First-principles data

- bismuth oxychloride [Pnma]: r²SCAN+rVV10 highest vibration at Γ, without the longitudinal shift 502 cm⁻¹, strongest Raman line between 120 and 400 cm⁻¹ 150 cm⁻¹, scattering efficiency of the strongest Raman line between 120 and 400 cm⁻¹ 930.7 10⁻⁹ per cm and steradian, scattering efficiency of all the Raman lines between 120 and 400 cm⁻¹, longitudinal ones aside 2117.9 10⁻⁹ per cm and steradian, share of the strongest Raman line between 120 and 400 cm⁻¹ in the spectrum's area 32 %
- PdIrLu₂ [Fm3̄m]: r2SCAN density 14.00 g/cm³, energy above competing phases -51 meV/atom, cohesive energy 5.96 eV/atom, states at Fermi level 0.41 per eV per atom
- Ga₂SrCl₈ [I4̄]: r²SCAN+rVV10 magnetic moment 0.00 μB/atom
- Na3AuO [Pm-3m]: r²SCAN+rVV10 formation energy -0.90 eV/atom
- niobium trisulfide [Pnma]: HSE06 calculated least direct gap 1.51 eV [lab value: NbS3 (type II, P21/m): band gap = 0.38 eV (Peierls (CDW) gap 2Δ, below the Peierls transition, resistivity)]
- SnIrNaH₆ [F4̄3m]: r2SCAN calculated least direct gap 1.64 eV
- TiBi [P4/nmm]: r2SCAN density 8.46 g/cm³, energy above competing phases 24 meV/atom, cohesive energy 3.70 eV/atom, states at Fermi level 0.67 per eV per atom
- BeOHF [Pmn2₁], gap: G0W0, wavelength: 157, thickness: 500: r2SCAN calculated Kane energy of the transition across the least direct gap 1.34 eV
- Ag₃PtNa₂ [R3̄m]: r2SCAN volume 19.8 Å³/atom
- CaP₅ [P2₁/m]: PBEsol magnetic moment 0.00 μB/atom
- Au₃CsTe₂ [P3̄m1]: r2SCAN electronic permittivity 5.87, lowest optical vibration 19 cm⁻¹, highest vibration at Γ, with the longitudinal shift 198 cm⁻¹, frequency of Cs with the other atoms held 40 cm⁻¹
- BGGS [P1]: r²SCAN+rVV10, for one domain at 0 K size of the longitudinal piezoelectric coefficient d along c 1.0 pC/N